First-principles data

Task: estimate the HSE06 hybrid DFT result for the (11-20) NbHfCN surface (P3m1) (7.8 Å thick film).
Answer: D(E) averaged from about 0.2 eV below to about 0.2 eV above EF 0.338 states/eV per atom

Task: estimate the mBEEF result for the (010) NiMoB2 surface (P2_1/m) (9.1 Å thick film).
Answer: D(E) averaged from about 0.2 eV below to about 0.2 eV above EF 0.334 states/eV per atom

Task: estimate the GGA-PBEsol result for the (10-10) ZnPdY surface (P-62m) (6.2 Å thick film) (remark: doubtful).
Answer: D(E) averaged from about 0.2 eV below to about 0.2 eV above EF 0.639 states/eV per atom

Q: What does HSE12 give for the (110) surface of FeCu8 (I4/mmm) (10.7 Å film) (remark: not the ground state)?
A: The D(E) averaged from about 0.2 eV below to about 0.2 eV above EF is 0.211 states/eV per atom, the spin polarization around the Fermi energy is -6.71 % and the maximum site-projected spin moment is 3.465 μB.

Q: What does GGA-PBEsol give for the (010) Ga3ZnY4 surface (Imm2) (6.4 Å thick film)?
A: The D(E) averaged from about 0.2 eV below to about 0.2 eV above EF is 1.134 states/eV per atom.

Q: What does GGA-PBEsol give for PdV2 (P4/nmm)?
A: The D(E) averaged from about 0.2 eV below to about 0.2 eV above EF is 0.889 states/eV per atom, the GH is 56.27 GPa, the Young's modulus E in the Hill approximation is 154.4 GPa, the c11 is 279.5 GPa, the c12 is 158.8 GPa and the c13 is 169.2 GPa.

Q: What does r²SCAN-L give for AlY (Cmcm)?
A: The D(E) averaged from about 0.2 eV below to about 0.2 eV above EF is 1.121 states/eV per atom and the ⟨vF⟩ is 2.770 10⁵ m/s.

Q: What does r2SCAN meta-GGA give for a (100)-cut slab of AlB2P2As (ca. 9 Å thick, in the ordered crystal's own setting, outermost As sites occupied by N)?
A: The D(E) averaged from about 0.2 eV below to about 0.2 eV above EF is 0.112 states/eV per atom.

Task: estimate the HSE12 result for a (10-10)-cut slab of Al3NiTi2 (~9 Å thick, indexed on the ordered crystal's axes).
Answer: D(E) averaged from about 0.2 eV below to about 0.2 eV above EF 0.259 states/eV per atom, spin polarization around the Fermi energy -34.85 % and maximum site-projected spin moment 1.208 μB

Q: What does r2SCAN meta-GGA give for the (010) Ir2Si surface (Pnma) (6.0 Å thick film)?
A: The D(E) averaged from about 0.2 eV below to about 0.2 eV above EF is 0.780 states/eV per atom.

Task: estimate the r2SCAN meta-GGA result for BiAu2Pd2 (P4/mbm).
Answer: D(E) averaged from about 0.2 eV below to about 0.2 eV above EF 0.449 states/eV per atom

Q: What does HSE06 hybrid DFT give for the (10-10) PdYMg surface (P-62m) (6.4 Å thick film)?
A: The D(E) averaged from about 0.2 eV below to about 0.2 eV above EF is 0.630 states/eV per atom.

Task: estimate the GGA-PBEsol result for a (001)-cut slab of Ir3FeRu (ca. 10 Å thick, in the ordered crystal's own setting, outermost Ir sites occupied by Pd).
Answer: D(E) averaged from about 0.2 eV below to about 0.2 eV above EF 1.252 states/eV per atom, spin polarization around the Fermi energy 7.98 % and maximum site-projected spin moment 2.025 μB

Task: estimate the r2SCAN meta-GGA result for the (100) CuTi2H2 surface (I4/mmm) (6.2 Å thick film).
Answer: D(E) averaged from about 0.2 eV below to about 0.2 eV above EF 0.544 states/eV per atom

Task: estimate the GAM result for the (100) BiSc5 surface (Cmmm) (6.7 Å thick film).
Answer: D(E) averaged from about 0.2 eV below to about 0.2 eV above EF 1.927 states/eV per atom

Q: What does HSE06 hybrid DFT give for the (100) NiPd2VGe2 surface (P2_1/m) (6.2 Å thick film)?
A: The D(E) averaged from about 0.2 eV below to about 0.2 eV above EF is 0.486 states/eV per atom.

Task: estimate the r2SCAN meta-GGA result for the (110) AlCoIrMn surface (F-43m) (10.3 Å thick film).
Answer: D(E) averaged from about 0.2 eV below to about 0.2 eV above EF 0.582 states/eV per atom, spin polarization around the Fermi energy 6.35 % and maximum site-projected spin moment 3.873 μB

Task: estimate the vdW-DF-cx result for the (100) Al5W2 surface (P4/mbm) (18.2 Å thick film).
Answer: D(E) averaged from about 0.2 eV below to about 0.2 eV above EF 0.490 states/eV per atom

Task: estimate the PBEsol+U result for a (001) film of MgY2Se3 (about 9 Å thick (on the ordered crystal's own axes)).
Answer: D(E) averaged from about 0.2 eV below to about 0.2 eV above EF 0.537 states/eV per atom

Q: What does r²SCAN+rVV10 give for the (110) surface of Nb5In (P4/mmm) (4.8 Å film)?
A: The D(E) averaged from about 0.2 eV below to about 0.2 eV above EF is 1.347 states/eV per atom.

Q: What does TM give for a (110) film of NiAu2Zn (about 8 Å thick)?
A: The D(E) averaged from about 0.2 eV below to about 0.2 eV above EF is 0.481 states/eV per atom.

Q: What does HSE06 hybrid DFT give for a (001)-cut slab of scandium monogermanide (around 10 angstroms thick, outermost scandium swapped out for yttrium)?
A: The D(E) averaged from about 0.2 eV below to about 0.2 eV above EF is 0.588 states/eV per atom.

Q: What does GGA-PBEsol give for the (11-20) Ga2VNb3C2 surface (P3m1) (4.6 Å thick film)?
A: The D(E) averaged from about 0.2 eV below to about 0.2 eV above EF is 0.563 states/eV per atom.

Task: estimate the MS0 result for the (111) surface of Ca2Rh (Fm-3m) (15.7 Å film).
Answer: D(E) averaged from about 0.2 eV below to about 0.2 eV above EF 0.799 states/eV per atom

Q: What does OFR2 give for Ta5Se2 (I4/mmm)?
A: The D(E) averaged from about 0.2 eV below to about 0.2 eV above EF is 0.605 states/eV per atom.

Q: What does GGA-PBEsol give for the (100) anti-ThCr2Si2-type BiGd2O2 surface (5.8 Å thick film)?
A: The D(E) averaged from about 0.2 eV below to about 0.2 eV above EF is 0.240 states/eV per atom and the maximum site-projected spin moment is 6.829 μB.

Task: estimate the HSE06 hybrid DFT result for the (11-20) surface of BaZnAl2 (R-3m) (4.3 Å film).
Answer: D(E) averaged from about 0.2 eV below to about 0.2 eV above EF 0.359 states/eV per atom

Q: What does r2SCAN meta-GGA give for the (10-10) Al3RuHf2 surface (P6_3/mmc) (9.0 Å thick film)?
A: The D(E) averaged from about 0.2 eV below to about 0.2 eV above EF is 0.719 states/eV per atom.

Q: What does rev-vdW-DF2 give for the (001) CuPSe surface (Pnma) (10.7 Å thick film)?
A: The D(E) averaged from about 0.2 eV below to about 0.2 eV above EF is 0.500 states/eV per atom.

Task: estimate the DFT-LDA result for the (110) La5Se4S surface (I4/mmm) (12.0 Å thick film).
Answer: D(E) averaged from about 0.2 eV below to about 0.2 eV above EF 0.559 states/eV per atom

Q: What does AM05 give for Cu2AgCa2 (C2/c)?
A: The D(E) averaged from about 0.2 eV below to about 0.2 eV above EF is 0.441 states/eV per atom.

Task: estimate the r2SCAN meta-GGA result for the (100) GaMnGe surface (I4/mmm) (7.8 Å thick film).
Answer: D(E) averaged from about 0.2 eV below to about 0.2 eV above EF 0.532 states/eV per atom and maximum site-projected spin moment 3.937 μB